First-principles data

formula  symmetry  system  method  remark  result
cubic Y₂O₃  No. 206  nickel dopant on an yttrium site, charge 0, spin 1/2, on the Y site with 6 O at a mean 2.28 Å, about Ci symmetry, nucleus: Y with 6 O at 2.24 to 2.33 Å, 3.96 Å from the atom with the most spin, mean of 2 alike  HSE  -  Voronoi atomic spin population ρ 0.000 electrons; net p-electron spin within the atom's projector augmented-wave sphere -0.001 electrons
4H-SiC  No. 186  defect pair of an aluminum dopant on a silicon site and a chlorine dopant on a carbon site, 4H polytype, charge +1, spin 1/2, on the hexagonal site of C and the hexagonal site of Si, about Cs symmetry, nucleus: Si with 4 C at 1.88 to 1.90 Å and 1 Si at 2.62 Å, 2.62 Å from the atom with the most spin, mean of 2 alike  r2SCAN on HSE06 geometries  -  Voronoi atomic spin population ρ 0.049 electrons
monoclinic HfO₂  -  niobium dopant on a hafnium site, charge 0, spin 1/2, about C1 symmetry, nucleus: Hf with 7 O at 2.04 to 2.24 Å, 3.41 Å from the atom with the most spin  DD-PBE0 on HSE06 geometries  -  Voronoi atomic spin population ρ 0.006 electrons
alpha-Al₂O₃  -  defect pair of a hafnium dopant on an aluminum site and a missing aluminum atom, charge +1, spin 3/2, about C1 symmetry, nucleus: Hf with 6 O at 1.92 to 2.25 Å, part of the defect, 4.34 Å from the atom with the most spin  DD-PBE0 on HSE06 geometries  the ground state is unsure  Voronoi atomic spin population ρ -0.001 electrons
diamond-cubic Ge  Fd-3m  Pt on Ge's site, at the measured lattice, charge -1, spin 1/2, about Cs symmetry, nucleus: Ge with 1 Pt at 2.39 Å and 3 Ge at 2.44 to 2.49 Å, 2.39 Å from the atom with the most spin, mean of 2 alike  PBEsol on HSE06 geometries  not a gapped ground state in this method; sensitive to the k-mesh  Voronoi atomic spin population ρ 0.049 electrons
C  No. 227  defect pair of a substitutional germanium atom and a substitutional sulfur atom, charge -1, spin 1/2, about Cs symmetry, nucleus: C with 4 C at 1.51 to 1.55 Å, 5.3 Å from the atom with the most spin, mean of 2 alike  r2SCAN on HSE06 geometries  -  Voronoi atomic spin population ρ 0.011 electrons
rutile SnO₂  -  defect pair of an aluminum dopant on a tin site and a fluorine dopant on an oxygen site, charge +1, spin 1/2, about Cs symmetry, nucleus: Sn with 6 O at 2.02 to 2.24 Å, 2.24 Å from the atom with the most spin  r2SCAN on HSE06 geometries  -  Voronoi atomic spin population ρ -0.006 electrons
Si  -  defect pair of a substitutional gold atom and a substitutional gallium atom, charge -1, spin 1/2, about Cs symmetry, nucleus: Ga with 3 Si at 2.39 Å and 1 Au at 2.65 Å, part of the defect, 3.89 Å from the atom with the most spin  PBEsol on HSE06 geometries  -  Voronoi atomic spin population ρ 0.015 electrons
GaAs  -  defect pair of a silicon dopant on an arsenic site and a missing gallium atom, charge -1, spin 1/2, about Cs symmetry, nucleus: Ga with 4 As at 2.45 to 2.48 Å, 6.04 Å from the atom with the most spin, mean of 2 alike  HSE  this charge is never the stable one  Voronoi atomic spin population ρ 0.016 electrons; integrated s spin density inside the atomic PAW sphere 0.004 electrons; net p-electron spin within the atom's projector augmented-wave sphere 0.010 electrons; d-projected spin magnetization within the atom's PAW sphere 0.001 electrons
anatase TiO2  I41/amd  Ni on Ti's site, charge +2, spin 1, about C2 symmetry, nucleus: Ti with 6 O at 1.81 to 2.16 Å, 2.16 Å from the atom with the most spin, mean of 2 alike  DD-PBE0 on HSE06 geometries  a lower, rearranged state exists  Voronoi atomic spin population ρ -0.016 electrons
A-type La₂O₃  -  defect pair of a zirconium dopant on a lanthanum site and hydrogen in an interstitial position, charge +1, spin 1/2, about C1 symmetry, nucleus: La with 7 O at 2.35 to 2.73 Å, 3.44 Å from the atom with the most spin  r2SCAN on HSE06 geometries  this charge is never the stable one  Voronoi atomic spin population ρ 0.013 electrons
tetragonal SrTiO3  I4/mcm  Mn on Ti's site, charge -2, spin 5/2, about Ci symmetry, nucleus: Ti with 6 O at 1.81 to 2.03 Å, 3.88 Å from the atom with the most spin, mean of 4 alike  PBEsol on HSE06 geometries  some of the distortion may be the host's own  Voronoi atomic spin population ρ 0.051 electrons